{"compound": "the reaction CHCH2OH* + O* → CCH2OH* + OH* on Ru(0001)", "method": "optB88-vdW//rev-vdW-DF2", "remark": "the same calculation in rev-vdW-DF2 missed its lab check", "reaction barrier referenced to the separately adsorbed reactants [eV]": 1.54}
{"compound": "*CH3CH + *O → *CH3C + *OH on Ir(211)", "method": "r2SCAN+rVV10//rev-vdW-DF2", "remark": "the same calculation in rev-vdW-DF2 missed its lab check", "reaction barrier referenced to the separately adsorbed reactants [eV]": 1.77}
{"compound": "cyclo[C(CH2CH3)(O)CCHCHCHCH]_ad + O_ad → cyclo[C(CH2CH3)(O)CCCHCHCH]_ad + OH_ad on the (321) surface of Mo", "method": "rev-vdW-DF2", "remark": "this method missed its lab check", "reaction barrier referenced to the separately adsorbed reactants [eV]": 1.28}
{"compound": "surface step Rh(CH2CHCH2)* + H* → Rh* + CH3CHCH2* on a Rh(111) surface", "method": "RPBE//rev-vdW-DF2", "remark": "the saddle is only one stage's, and another may be higher; DFT didn't follow the whole path", "reaction barrier referenced to the separately adsorbed reactants [eV]": 0.99}
{"compound": "the reaction Ti(N(CH3)2)(NH2)(Cp)* + H* → Ti(NH2)(Cp)* + HN(CH3)2* on N/Ti-terminated TiN(100)", "method": "optB88-vdW//rev-vdW-DF2", "remark": "the same calculation in rev-vdW-DF2 missed its lab check; the saddle is only one stage's, and another may be higher; DFT didn't follow the whole path", "reaction barrier referenced to the separately adsorbed reactants [eV]": 1.53}
{"compound": "reaction TaI* + H* → Ta* + HI* on Si-terminated TaSi2(10-12)", "method": "r2SCAN+rVV10//rev-vdW-DF2", "remark": "the same calculation in rev-vdW-DF2 missed its lab check", "reaction barrier referenced to the separately adsorbed reactants [eV]": 2.98}
{"compound": "*H2O2 + *Cl → *OOH + *HCl on Ni(111)", "method": "r2SCAN+rVV10//rev-vdW-DF2", "remark": "the same calculation in rev-vdW-DF2 missed its lab check; only an estimate, as no saddle converged; a reactant or product has no intact minimum", "reaction barrier referenced to the separately adsorbed reactants [eV]": 0.94}
{"compound": "*WOF4 + *Zn → *WOF3 + *ZnF on W(110)", "method": "rev-vdW-DF2", "remark": "this method missed its lab check; only an estimate, as no saddle converged; the top lies below the separated reactants or products", "reaction barrier referenced to the separately adsorbed reactants [eV]": -0.18}
{"compound": "Si* + WBr5* → SiBr* + WBr4* on Si-terminated tetragonal WSi2(112)", "method": "rev-vdW-DF2", "remark": "this method missed its lab check; further bonds break past the saddle", "reaction barrier referenced to the separately adsorbed reactants [eV]": 0.85}
{"compound": "reaction SiF* + H* → HF* + Si* on Si-terminated hexagonal MoSi2(10-11)", "method": "RPBE//rev-vdW-DF2", "reaction barrier referenced to the separately adsorbed reactants [eV]": 2.00}
{"compound": "reaction SiH4* + Cl* → SiH3* + HCl* on Si-terminated C54-TiSi2(111)", "method": "rev-vdW-DF2", "remark": "this method missed its lab check; a pose with a barely broken bond is lower", "reaction barrier referenced to the separately adsorbed reactants [eV]": 0.90}
{"compound": "surface step Al(C2H5)2* + RhCl(PF3)2* → Al(C2H5)2Cl* + Rh(PF3)2* on the Al/Rh-terminated (110) face of RhAl", "method": "optB88-vdW//rev-vdW-DF2", "remark": "the same calculation in rev-vdW-DF2 missed its lab check; only an estimate, as no saddle converged", "reaction barrier referenced to the separately adsorbed reactants [eV]": 0.17}